DFT results

Q: What does r2SCAN+rVV10 give for the reaction S-S + HCl → S-Cl + H-S of one molecule with one S-S bond in amorphous-phase GeS₂ (at one 2.06 Å bond picked as typical, with the attacked S bonded to 1 S and 1 Ge, and the leaving S to 1 S and 1 Ge at an angle of 100° to the bond, before the molecule comes) (remark: a learned potential made the glass)?
A: The net charge on the attacked S by Bader partitioning is -0.32 e and the partial charge (Bader) on the leaving S is -0.31 e.